Computed values

According to rev-vdW-DF2, NHNH adsorbed on Ni(111) (remark: this method missed its lab check on binding energies) has a harmonic-oscillator adsorption free energy at 10 Pa, 200 °C of -0.64 eV, a harmonic-oscillator adsorption free energy at 10 Pa, 300 °C of -0.37 eV and a harmonic-oscillator adsorption free energy at 10 Pa, 400 °C of -0.11 eV.
According to B2GP-PLYP-D3(BJ)//ωB97X-D3(BJ), the gas-phase dissociative electron attachment e⁻ + ZnEtCl → ZnCl⁻ + C2H5 (remark: not checked against measurements) has a thermochemical threshold Eth(0 K) of 0.79 eV.
According to DFT-PBEsol, indium-doped wurtzite Al₀.₇₅Sc₀.₂₅N (4.17% of cation sites) (unstressed single-domain crystal, disorder represented by a single Al₃₄Sc₁₂In₂N₄₈ quasirandom cell) (remark: not checked against measurements) has a stiffness tensor element c11 of 304 GPa, a stiffness tensor element c12 of 142 GPa, a stiffness tensor element c13 of 125 GPa, a stiffness tensor element c33 of 231 GPa and a stiffness tensor element c44 of 94 GPa.
At the CCSD(T)//ωB97X-D3(BJ) level, the gas-phase dissociative ionization e⁻ + GeMe(SiH3) → Ge(SiH3) + CH3⁺ + 2 e⁻ (remark: not checked against measurements) shows a thermochemical threshold Eth(0 K) of 12.46 eV.
At the LAK with a full core hole on r2SCAN geometries level, an O atom (of a hydroxyl; neighbours Zn at 1.97 Å (which has 4 O), Zn at 2.17 Å (4 O), In at 2.20 Å (5 O); H at 0.970 Å; 0.97 Å from the defect) at interstitial H (charge +1; as a hydroxyl; nearest metals Zn at 2.4 Å, In at 2.6 Å, Zn at 2.6 Å, Zn at 2.8 Å and In at 2.9 Å) in low-density amorphous InGaZnO₄ (5.24 g/cm³) (smeared by 1 eV, energy axis anchored to the peak position measured for ZnO) (remark: such values missed their lab check; a learned potential made the glass) shows a photon energy at which the O K-edge absorption cross section first reaches 0.25 Mb of 533.51 eV, an O K-edge XAS centroid (528–548 eV) of 539.33 eV, a location of the 1st of 3 maxima in the O K-edge absorption cross-section of 536.1 eV, an O K-edge photoabsorption peak location (no. 2 of 3) of 541.0 eV and an O K-edge photoabsorption peak location (no. 3 of 3) of 546.8 eV.
At the r2SCAN+rVV10 level, a single F atom on AlN(0001) whose outermost Al atoms carry OH (75%) and H₂O (25%) (surface coverage 1.00 /nm²) (remark: the slab has an unscreened polarization field; the surface is metastable, as it has a lower form; a bond of the surface opens) shows a shortest bond length between an F atom of the adsorbate and an Al atom of the surface of 1.72 Å and a shortest H-bond distance r(H···F), surface O-H donor of 1.90 Å.
At the DFT-PBEsol level, the (116)[11̄0] symmetric tilt grain boundary in WSi₂ with the C11b structure (remark: not checked against measurements) shows a separation work of 4.66 J m-2.
According to RPBE//rev-vdW-DF2, WHF₅(ads) on W(110) (remark: the same calculation in rev-vdW-DF2 missed its lab check; some starts fell apart, so it may be short-lived) has an E_f [reference phases: W(s), HF(g), H₂(g)] of -2.66 eV.
According to detailed balance with unit sticking on rev-vdW-DF2, Al(CH3CH(CH2)CH3)2(Me-amd) adsorbed on Al-terminated θ-CuAl2(001) (Me-amd: N,N'-dimethylacetamidinate) (remark: this method missed its lab check on binding energies) has a log10 k_des (s⁻¹) at 200 °C of 2.0, a log10 k_des (s⁻¹) at 300 °C of 5.5 and a log10 k_des (s⁻¹) at 400 °C of 8.0.
At the rev-vdW-DF2 on r2SCAN+rVV10 geometries level, the reaction Si-O + NH3 → Si-NH2 + H-O of one molecule with one Si-O bond in non-crystalline Si₄O₅N₂ (one typical bond, r = 1.62 Å, θ(Si–O–Si) = 124°, nearest neighbors of attacked Si: 3 O and 1 N, of leaving O: 2 Si) (remark: the same calculation in r2SCAN+rVV10 missed its lab check on reaction energies; a learned potential made the glass; other bonds change too; the attacked bond doesn't fully break) shows a reaction energy ΔE referenced to the isolated molecule and the bare glass, negative if favorable of 1.35 eV.
At the r2SCAN+rVV10 level, K adatom on a free-standing 1T-SnS₂ monolayer containing a single top-layer S vacancy (relaxed adsorption geometry, approach from above, periodic sheet of 47 atoms) shows a highest occupied eigenvalue aligned to the electrostatic vacuum potential on the atom's side of -4.72 eV and a LUMO level, with the atom-side vacuum level as zero of -4.39 eV.
At the ωB97X-D3(BJ) level, the transition state of the gas-phase oxidative addition Mo(CH2CHCH2)Cp(CO) + CH3OH → MoH(CH2CHCH2)(CH3O)Cp(CO) (singlet path) shows an absolute frequency of the imaginary mode of 1046 cm^-1, a length of the additional C-H bond between the two reactants of 1.82 Å, a C-H MBO (additional reactant–reactant bond) of 0.13 and an overall charge on the first reactant's atoms by Hirshfeld (stockholder) partitioning of 0.21 e.
At the r2SCAN+rVV10 level, rutile TiO₂ with 1 Pb_Ti and 2 H_i per 8-f.u. cell (lowest-energy arrangement identified, zero stress, space group Cm (No. 8), axes of the ideal rutile cell with a ≤ b) (remark: not checked against measurements; undoped rutile TiO2 comes out much too soft; includes local shifts around the defects) shows an average polar displacement of Ti along a of 0.004 Å, a mean polar displacement Δ_Ti along b of 0.015 Å, a polar displacement parallel to c averaged over titanium sites of 0.000 Å and an ionic polarisation using formal charges of 2.6 μC/cm2.
According to LC-ωPBE-D3(BJ)/SMD//B3LYP-D4, the aqueous reaction H2O + Si(OH)3(SiH2OH) → SiH2(OH)2 + SiH(OH)3 (undissociated molecules at 1 mol/L in pure water, no explicit solvent) (remark: checked against only a few measurements) has a reaction free energy at 25 °C of -119.8 kJ mol⁻¹.
According to r2SCAN+rVV10, the etch step (*O)3SiF + H2O(g) → (*O)2SiF(OH) + *OH (H2O breaking the Si-O back bond) on amorphous SiO₂ terminated with free OH groups at 1.4 per nm² (Si center, neighbors before reaction F (1.58 Å), O (1.62 Å), O (1.64 Å) and O (1.66 Å), scission of the 1.66 Å bond, 1.45 nm² cell) (remark: one patch of a glass that a learned potential made; one site of one small amorphous model; the surface is metastable, as it has a lower form) has a Δμ⊥ per cell (initial surface → adsorbed products, outward positive) of 0.07 e Å.
According to DFT (LDA), polar orthorhombic HfO₂ (space group 29) with cation-site Gd at 6.25% and compensating O vacancies on 1.56% of the O sublattice ((001)-oriented film at -2% biaxial strain, single Hf₃₀Gd₂O₆₃ special quasirandom structure) (remark: not checked against measurements) has an a of 5.095 Å, a b-axis lattice parameter of 4.896 Å and a cell length c of 5.103 Å.
At the transition-state theory on ωB97M-V//PBE0-D3(BJ) level, the gas-phase reaction SnF4 + NH3 → SnF3(NH2) + HF (remark: not checked against measurements; the saddle lies below the separated products; the reactants first form a complex; the barrier from the reactants' complex may be much higher) shows a log10 of the rate per molecule in s⁻¹ at a co-reactant partial pressure of 100 Pa and 200 °C of 3.3, a log10 of the rate per molecule in s⁻¹ at a co-reactant partial pressure of 100 Pa and 300 °C of 3.3 and a log10 of the rate per molecule in s⁻¹ at a co-reactant partial pressure of 100 Pa and 400 °C of 3.2.
According to r2SCAN+rVV10, the reaction Ta-O + HF → Ta-F + H-O of one molecule with one Ta-O bond in non-crystalline Ta₂O₅ (precursor state, intact molecule beside a representative 1.84 Å bond in a 145° Ta–O–Ta bridge, target Ta bound to 6 O, departing O to 2 Ta) (remark: a learned potential made the glass) has a r(Ta_attacked–O_leaving) of 1.87 Å, a d(Ta–F) between the attacked atom and the F from the molecule of 3.62 Å, a F(molecule)–H(transferred) distance of 0.95 Å and a separation between the departing oxygen and the hydrogen being transferred of 1.69 Å.
According to transition-state theory on r2SCAN+rVV10, an Cu monomer at an A step, the kind with square microfacets, on Cu(111) (remark: this method missed its lab check on barriers) has a per-path rate constant for interlayer hopping down the step at 25 °C of 36 s⁻¹, a per-path rate constant for interlayer hopping down the step at 100 °C of 5300 s⁻¹, a per-path rate constant for interlayer hopping down the step at 250 °C of 1.6e+06 s⁻¹ and a per-path rate constant for interlayer hopping down the step at 400 °C of 3.7e+07 s⁻¹.
At the r2SCAN+rVV10 level, the etch step (*O)(*Si)(*SiH)SiF + HF(g) + H2O(g) → (*Si)(*SiH)SiF2···*OH + H2O(g) (HF adding across the Si-O back bond, with H2O as the proton's relay; O inserted in one of its back bonds) on hydrogen-passivated Si(100)-2×1 surface with one hydrogen atom on each dimer atom (1.18 nm² surface cell) shows a difference in outward supercell dipole between the transition state and the starting surface (TS minus surface) of 0.39 e Å, a TS Hirshfeld charge (reacting Si atom) of 0.31 e, a TS Hirshfeld charge (reacting F atom) of -0.20 e and a change in outward dipole moment per cell after the reaction step and removal of any gaseous product, relative to the surface before the step of -0.04 e Å.
At the DFT-r2SCAN level, an extra La atom in amorphous Ta2N (relaxed from the largest voids, mean over sites) (remark: this method missed its lab check; a learned potential made the glass; other atoms move most in some hops; the glass settled further at some sites; single hops understate the barrier to diffusion) shows a lowest barrier for a single hop of 2.06 eV and an E_sol at the saddle point of the easiest hop, referenced to bulk La of 3.22 eV.
According to HSE06 (partly with r2SCAN force constants) + T-matrix and Boltzmann transport, Ti on Ga's site in zinc-blende GaP in F-43m (charge +1, no free-carrier scattering, 1e20 defects/cm³) (remark: the same calculation in r2SCAN missed its lab check on dopants that give free carriers; the defect's scattering is probably a little low; from a small supercell, whose images affect the defect strongly) has a LTC at 300 K with the defect modelled solely by changes in interatomic force constants of 52.4 W/m·K.
According to PBE0-D3(BJ)//ωB97X-D3(BJ), the gas-phase dissociative electron attachment e⁻ + AlH(nPr) → Al(nPr) + H⁻ (remark: not checked against measurements) has a thermochemical threshold Eth(0 K) of 1.48 eV.
According to ωB97M-V//ωB97X-D3(BJ), gaseous RhCp(chd) (name: (1,3-cyclohexadiene)(cyclopentadienyl)rhodium) (remark: the ion is at best metastable) has a Rh 4d character of the excess-electron orbital in the rearranged anion of 56 %, a C 2p character of the excess-electron orbital in the rearranged anion of 33 %, a Rh 5s character of the excess-electron orbital in the rearranged anion of 7 % and a square root of the mean-square radius of the rearranged anion's excess-electron orbital of 1.9 Å.